B_C–H complex near the interface between SiO2 and the polar faces of 4H-SiC, at a depth of 6.4 Å in 4H-SiC, measured from interface 1 between its Si face (0001) and SiO2
functional: DFT (r2SCAN)
remark: one site in one model; not checked against measurements
H trapping energy relative to the H interstitial 7.0 Å into 4H-SiC (positive = bound), EF = EV of 4H-SiC: 1.22 eV
H trapping energy relative to the H interstitial 7.0 Å into 4H-SiC (positive = bound), EF at the gap center of 4H-SiC: 1.61 eV